Simulation summary

At the DFT-PBEsol level, a neutral vacant Si site (next to 4 Si) in SnGeSi$_{14}$ (space group #119) (32-atom host supercell) shows a mean radial shift ⟨Δr⟩ of the defect's first neighbours (negative if inward) of -0.210 angstrom and a maximum host-atom displacement of 0.467 angstrom.
According to HSE12s, the (11$\bar{2}$0) surface of Sr$_2$RhZn (space group #160) (8.6 Å thick) (remark: doubtful) has a density of states within about 0.2 eV of the Fermi energy of 0.507 states/eV per atom.